[DD-r2SCANH with spin-orbit coupling] V2W3O14 (R-3m): energy by which the lowest direct gap exceeds the band gap with the DD-r2SCANH functional = 0.00 eV
[DD-r2SCANH] Si5C5H2 (P-3m1): energy by which the lowest direct gap exceeds the band gap with the DD-r2SCANH functional = 1.31 eV
[DD-r2SCANH with spin-orbit coupling] CuGaP4Si2 (I-42m): energy by which the lowest direct gap exceeds the band gap with the DD-r2SCANH functional = 0.11 eV
[DD-r2SCANH] Li4MgO3 (R-3m): energy by which the lowest direct gap exceeds the band gap with the DD-r2SCANH functional = 0.00 eV
[DD-r2SCANH with spin-orbit coupling] Al2Mo3O12 (aluminum molybdate) (R-3c): energy by which the lowest direct gap exceeds the band gap with the DD-r2SCANH functional = 0.05 eV
[DD-r2SCANH with spin-orbit coupling] AsFe3GaTa2 (R3m): energy by which the lowest direct gap exceeds the band gap with the DD-r2SCANH functional = 0.14 eV
[DD-r2SCANH with spin-orbit coupling] YWO4 (P-1): energy by which the lowest direct gap exceeds the band gap with the DD-r2SCANH functional = 0.10 eV
[DD-r2SCANH with spin-orbit coupling] Ag2CdSiSeS3 (Cm): energy by which the lowest direct gap exceeds the band gap with the DD-r2SCANH functional = 0.15 eV
[DD-r2SCANH with spin-orbit coupling] Al2CuN4V (I-42m): energy by which the lowest direct gap exceeds the band gap with the DD-r2SCANH functional = 0.18 eV
[DD-r2SCANH with spin-orbit coupling] Ge3MgO9Th (R-3): energy by which the lowest direct gap exceeds the band gap with the DD-r2SCANH functional = 0.23 eV
[DD-r2SCANH with spin-orbit coupling] Ba3SrZr2Nb2O12 (P-3): energy by which the lowest direct gap exceeds the band gap with the DD-r2SCANH functional = 0.34 eV
[DD-r2SCANH with spin-orbit coupling] AsCdLaSe (P3m1): energy by which the lowest direct gap exceeds the band gap with the DD-r2SCANH functional = 0.19 eV
[DD-r2SCANH with spin-orbit coupling] Ru2SnTa2Te (I-42d): energy by which the lowest direct gap exceeds the band gap with the DD-r2SCANH functional = 0.10 eV
[DD-r2SCANH with spin-orbit coupling] ZnAlMoO4 (R3m): energy by which the lowest direct gap exceeds the band gap with the DD-r2SCANH functional = 0.03 eV
[DD-r2SCANH with spin-orbit coupling] SrMgCdP2 (P21/m): energy by which the lowest direct gap exceeds the band gap with the DD-r2SCANH functional = 0.09 eV
[DD-r2SCANH with spin-orbit coupling] TlNbO3 (thallium niobate) (P2_1/c): energy by which the lowest direct gap exceeds the band gap with the DD-r2SCANH functional = 0.08 eV
[DD-r2SCANH] scandium aluminate perovskite: energy by which the lowest direct gap exceeds the band gap with the DD-r2SCANH functional = 0.17 eV
[DD-r2SCANH with spin-orbit coupling] Ga5NO6 (C2/m): energy by which the lowest direct gap exceeds the band gap with the DD-r2SCANH functional = 0.00 eV
[DD-r2SCANH with spin-orbit coupling] BaF20Nb6Sr2 (Cc): energy by which the lowest direct gap exceeds the band gap with the DD-r2SCANH functional = 0.00 eV
[DD-r2SCANH with spin-orbit coupling] F5YZn (C2/c): energy by which the lowest direct gap exceeds the band gap with the DD-r2SCANH functional = 0.00 eV
[DD-r2SCANH with spin-orbit coupling] Sc2Zr3S9 (R-3m): energy by which the lowest direct gap exceeds the band gap with the DD-r2SCANH functional = 0.13 eV
[DD-r2SCANH with spin-orbit coupling] Cd2I8Zn3 (P2_1/m): energy by which the lowest direct gap exceeds the band gap with the DD-r2SCANH functional = 0.00 eV
[DD-r2SCANH with spin-orbit coupling] CaGe3O9Th (R-3): energy by which the lowest direct gap exceeds the band gap with the DD-r2SCANH functional = 0.24 eV
[DD-r2SCANH with spin-orbit coupling] TlAg3CdTiO6 (P-6c2): energy by which the lowest direct gap exceeds the band gap with the DD-r2SCANH functional = 0.02 eV